PBEsol predicts that ScHfN2 (scandium hafnium nitride) (R-3m) has a phonon-limited resistivity at 300 K along the best direction, with spin-orbit coupling of 10.03 μΩ cm, a ratio of the highest to the lowest resistivity by direction, with spin-orbit coupling of 1.02, a phonon-limited resistivity at 77 K by Ziman's formula, with spin-orbit coupling of 0.66 μΩ cm, a rise of the phonon-limited resistivity with temperature at 300 K, with spin-orbit coupling of 0.482 % per K, a Drude lifetime of the electrons at 300 K, with spin-orbit coupling of 10.6 fs and a plasma energy in PBEsol, with spin-orbit coupling of 6.75 eV.

r²SCAN predicts that Ni5PdSb2 (nickel palladium antimonide) (I-4m2) has a density of 10.06 g/cm³, a cohesive energy of 4.15 eV/atom and a states at Fermi level of 0.348 per eV per atom.